{"compound": "Cr2CaSrO8", "space_group": "I-4m2, tetragonal", "system": "electron carriers", "method": "HSE06 + spin-orbit coupling", "Seebeck coefficient at 600 K (doping 1e+18 per cm³) [μV/K]": -625, "Seebeck coefficient at 600 K (doping 1e+19 per cm³) [μV/K]": -427, "Seebeck coefficient at 600 K (doping 1e+20 per cm³) [μV/K]": -235, "Seebeck coefficient at 600 K (doping 1e+21 per cm³) [μV/K]": -82}
{"compound": "Bi3Ba4SbO12", "space_group": "C2/m, monoclinic", "system": "p-type conduction", "method": "HSE06 + spin-orbit coupling", "Seebeck coefficient at 900 K (doping 1e+18 per cm³) [μV/K]": 714, "Seebeck coefficient at 900 K (doping 1e+19 per cm³) [μV/K]": 518, "Seebeck coefficient at 900 K (doping 1e+20 per cm³) [μV/K]": 320, "Seebeck coefficient at 900 K (doping 1e+21 per cm³) [μV/K]": 123}
{"compound": "Mg2BaLi2Si2", "space_group": "R-3m, rhombohedral", "system": "p-type conduction", "method": "HSE06 + spin-orbit coupling", "highest power factor over relaxation time (with a coefficient of at least 100 microvolt per K, 600 K) [×10¹⁰ W/(m K² s)]": 15, "highest power factor over relaxation time (with a coefficient of at least 100 microvolt per K, 900 K) [×10¹⁰ W/(m K² s)]": 24}
{"compound": "La3In5S12", "space_group": "Ia-3d", "method": "r2SCAN+rVV10", "mean phonon frequency (La) [cm-1]": 98, "mean phonon frequency (In) [cm-1]": 125, "mean phonon frequency (S) [cm-1]": 231}
{"compound": "CdTlCl3", "space_group": "Pnma, orthorhombic", "system": "electron carriers", "method": "HSE06 + spin-orbit coupling", "Seebeck coefficient at 600 K (doping 1e+18 per cm³) [μV/K]": -598, "Seebeck coefficient at 600 K (doping 1e+19 per cm³) [μV/K]": -399, "Seebeck coefficient at 600 K (doping 1e+20 per cm³) [μV/K]": -202, "Seebeck coefficient at 600 K (doping 1e+21 per cm³) [μV/K]": -48}
{"compound": "RuCaAsF", "space_group": "P4/nmm, tetragonal", "method": "DFT (r2SCAN)", "resistivity rise at 300 K [% per K]": 0.37, "resistivity at 77 K [μΩ cm]": 4.5, "resistivity of 8nm wire along best of three axes at 300 K [μΩ cm]": 37, "current weighted mean free path at 300 K [nm]": 12, "Drude lifetime at 300 K [fs]": 24, "electronic thermal conductivity by Wiedemann Franz at 300 K [W/(m K)]": 25}
{"compound": "MgZn2As2O8", "space_group": "P21/c, monoclinic", "system": "at 300 K", "method": "DFT (r2SCAN)", "lattice thermal conductivity within one 100 nm grain (a) [W/(m K)]": 2.3, "lattice thermal conductivity within one 100 nm grain (b) [W/(m K)]": 1.5, "lattice thermal conductivity within one 100 nm grain (c) [W/(m K)]": 1.8}
{"compound": "Ag2BaSiSeS3", "space_group": "P1, triclinic", "method": "DFT (r2SCAN)", "largest shear thickness coupling k2 [%]": 1.4, "largest clamped film e31f [C/m²]": 0.33, "largest harvesting figure [GPa]": 0.85}